BaPt₂SnAs (space group P2₁/m) by DFT-r2SCAN → field gradient Vzz (As) -9.98 ×10²¹ V/m², field gradient's asymmetry (As) 0.33, quadrupole coupling size (As) 75.0 MHz, highest NQR line (As) 38.2 MHz
CaAg₃Zn₈ (space group P3m1) by DFT-r2SCAN → nearest neighbours (Zn–Zn) 2.50 Å, nearest neighbours (Ag–Zn) 2.92 Å, nearest neighbours (Ca–Zn) 2.99 Å
Ca₃Rh₄Ge₁₃ (space group Pm-3n) by DFT-r2SCAN → formation energy -0.43 eV per atom
Ni4CuZn (space group Cmmm) by DFT-r2SCAN → mean Bader charge (Ni) -0.06 e, mean Bader charge (Cu) -0.05 e, mean Bader charge (Zn) 0.28 e